[transition-state theory on optB88-vdW//r²SCAN+rVV10] Cu(111) (clean surface), reaction Cu(hfac)2 → Cu(hfac)* + hfac* (Cu(hfac)2 = bis(hexafluoroacetylacetonato)copper) at a full inhibitor layer of aniline (bound by aniline → C6H6N* + ½ H2; 5.4 per nm²), less one molecule per cell,, 1.48 nm² surface unit cell, gas-phase pressure of 10 Pa (remark: not checked against measurements; a lower path may exist; crowded by its periodic images; from a constrained structure, not a true saddle; other bonds change too; with estimated vibrations): lg(k/s⁻¹) for the reaction starting from the adsorbed state, 250 °C = -36.1
[transition-state theory on optB88-vdW//r²SCAN+rVV10] aminated m-HfO2(001) slab carrying bridge-bonded NH2 (3.8 nm⁻²) and bridge-bonded OH (3.8 nm⁻²), reaction N-H* + Ru(EtCp)2 → N-Ru(EtCp)* + EtCpH (Ru(EtCp)2 = bis(ethylcyclopentadienyl)ruthenium), 1.06 nm² surface unit cell, gas-phase pressure of 10 Pa (remark: r2SCAN+rVV10 missed its lab check on sticking probabilities; crowded by its periodic images; the slab has a lower form; with estimated vibrations): lg(k/s⁻¹) for the reaction starting from the adsorbed state, 250 °C = -9.5
[transition-state theory on optB88-vdW//r²SCAN+rVV10] (2×1) oxygen-covered W(110) surface (½ ML in threefold sites), reaction [C4H9S]* + Hf(NMe2)4 → NMe2* + [C4H9S]Hf(NMe2)3 (Hf(NMe2)4 = tetrakis(dimethylamido)hafnium) at a full inhibitor layer of butanethiol (bound by BuSH → C4H9S* + ½ H2; 5.3 per nm²), 1.70 nm² surface unit cell, gas-phase pressure of 10 Pa (remark: not checked against measurements; an inhibitor lifts off the surface, over an unknown barrier; from a constrained structure, not a true saddle; with estimated vibrations): lg(k/s⁻¹) for the reaction starting from the adsorbed state, 250 °C = -48.8
[transition-state theory on optB88-vdW//r²SCAN+rVV10] clean (100) surface of TiN, reaction InMe3 → InMe2* + Me* (InMe3 = trimethylindium) at a full inhibitor layer of butanethiol (bound by BuSH → C4H9S* + ½ H2; 5.6 per nm²), less one molecule per cell,, 1.78 nm² surface unit cell, gas-phase pressure of 10 Pa (remark: not checked against measurements; from a constrained structure, not a true saddle; its electronic state is in doubt; the inhibitors move aside, over an unknown barrier; the reference layer relaxed to a lower form; the top may be a constrained point on the way into the layer; with estimated vibrations): lg(k/s⁻¹) for the reaction starting from the adsorbed state, 250 °C = 1.4